formula & system & theory & remark & ⁶⁷Zn quadrupolar coupling constant C_Q [MHz] & η (EFG) \\
\hline
a-GaZnO (Ga:Zn = 1:1) & Zn atom (bonded to 4 O; 2.49 Å from the defect) at interstitial H (charge -1; as a hydroxyl; nearest metals Zn at 2.4 Å, Zn at 2.4 Å, Zn at 2.5 Å, Zn at 2.6 Å and Ga at 2.7 Å) & r2SCAN meta-GGA & such values missed their lab check; a learned potential made the glass; metals trap two of the electrons; includes a lasting rearrangement of the glass & 19.6 & 0.59 \\
a-GaZnO (Ga:Zn = 2:1) & Zn atom (bonded to 4 O; 2.52 Å from the defect) at interstitial H (charge +1; as a hydroxyl; nearest metals Zn at 2.3 Å, Ga at 2.4 Å, Zn at 2.5 Å, Ga at 2.7 Å and Ga at 3.2 Å) & r2SCAN meta-GGA & such values missed their lab check; a learned potential made the glass; includes a lasting rearrangement of the glass & 28.5 & 0.36 \\